{"formula": "HfO2/SiO2 gate stack on Si(001)", "case": "O atom (bonded to 1 Si at 1.69 Å and 2 Hf at 1.99 to 2.32 Å; 2.0 Å from the defect's centre; 0.3 Å into the amorphous SiO2 from the SiO2/HfO2 interface nearest the channel's upper face) at an O vacancy (charge 0; 0.5 Å into the amorphous SiO2 from the SiO2/HfO2 interface nearest the channel's upper face) in a stack", "xc": "HSE06 hybrid DFT", "remark": "one small model of the interface", "IAO atomic charge of oxygen in the electronic ground state [e]": -0.80}